As measured, MoMgO4 (C2/m) has a formation enthalpy of -1400.1 kJ/mol (298 K). When MoMgO4 (Cmcm) is calculated with HSE06 (remark: doubtful: it includes the strain energy of another functional's geometry), the energy of formation is -2.3 eV per atom.
When AlMg4Ir4B (C2/m) is calculated with PBEsol, the energy of formation is -0.4 eV per atom.
When BiNa2Cs (Pmmn) is calculated with rVV10, the energy of formation is -0.4 eV per atom.
We ran optB88-vdW on SbAlF6 (R-3) (remark: doubtful: it includes the strain energy of another functional's geometry) and found that its energy of formation is -3.1 eV per atom.
We ran HSE06 on Ti4Si3Pt (Cmmm) and found that its energy of formation is -0.7 eV per atom.
We ran optB86b-vdW on ordered Mg1.5Hg0.5PbS3 (P3m1) (remark: doubtful: it includes the strain energy of another functional's geometry) and found that its energy of formation is -0.9 eV per atom.
Experiment gives Al2Te3 (phase not stated) a formation enthalpy of -78 kcal/mol (298 K, combustion microbomb calorimetry). We ran r2SCAN+D3(BJ)-ATM+SOC on Al2Te3 (I41md) (remark: doubtful: it includes the strain energy of another functional's geometry) and found that its energy of formation is -0.5 eV per atom.
When cubic Ti2C is calculated with PBEsol, the energy of formation is -0.7 eV per atom.
We ran AM05 on Mg2Ag2Sr3P4 (P-3m1) and found that its energy of formation is -0.9 eV per atom.
When Sc5GaN6 (P2/m) is calculated with HSE06, the energy of formation is -1.7 eV per atom.
When CuPdYLa (Amm2) is calculated with HSE06, the energy of formation is -0.6 eV per atom.
We ran r2SCAN on PtCo2Fe (P4/mmm) and found that its energy of formation is -0.2 eV per atom.